Calculated properties

Si substituting for Co at the asymmetric 61.9° grain boundary (1 -5 5)/(-7 -1 1) (Σ17) in fluorite CoSi2 (minimum-energy configuration among those tested, 7.93 antisite atoms/nm²) was studied in r2SCAN (remark: not checked against measurements; a lower structure may exist; may depend on the cell's size), where its segregation energy from a substitutional site in bulk CoSi2 (negative if bound) (mean per antisite atom) equals -0.21 eV.